DFT results

According to r²SCAN, In3Ga3P5Bi in Cm, #8 has a highest Γ-point phonon frequency of the simulation cell of 349.3 cm-1.
At the r²SCAN level, Si6Ge5C in P31m, #157 shows a highest Γ-point phonon frequency of the simulation cell of 671.0 cm-1 and an excess enthalpy over a mechanical mixture of P63mc SiC and P63mc SiGe of 120.5 meV per atom.
At the GGA-PBEsol level, SbAlO3 in R3m, #160 shows a highest Γ-point phonon frequency of the simulation cell of 753.2 cm-1.
According to HSE, ordered TlHf0.5Zr0.5S2Cl in Pm, #6 has a highest Γ-point phonon frequency of the simulation cell of 333.4 cm-1 and an excess enthalpy over a mechanical mixture of P21/m TlHfS2Cl and P21/m TlZrS2Cl of 0.133 meV per atom.
At the HSE level, ordered Cs0.5Rb0.5TlHgS2 in P2, #3 shows a highest Γ-point phonon frequency of the simulation cell of 364.1 cm-1.
According to PET-MAD-S 1.6 (machine-learned potential), Zn2P in C2/m has a highest Γ-point phonon frequency of the simulation cell of 425.2 cm-1.
At the HISS level, NaLi3Be2Te2S2 in Cm shows a highest Γ-point phonon frequency of the simulation cell of 608.5 cm-1.
At the PET-OMat-S (machine-learned potential) level, MgSc3Fe2 in P4/mmm, #123 shows a highest Γ-point phonon frequency of the simulation cell of 287.9 cm-1.
According to HSE, ScCuSTe in C2/m, #12 has a highest Γ-point phonon frequency of the simulation cell of 313.1 cm-1.
At the SevenNet-l3i5 (machine-learned potential) level, InGeSb in P3m1, #156 shows a highest Γ-point phonon frequency of the simulation cell of 127.7 cm-1.
At the HSE level, CsKBiF6 in P3m1, #156 shows a highest Γ-point phonon frequency of the simulation cell of 478.9 cm-1.
At the SevenNet-l3i5+D3(BJ) (machine-learned potential) level, BaSrLuBiO6 in F-43m, #216 shows a highest Γ-point phonon frequency of the simulation cell of 732.9 cm-1.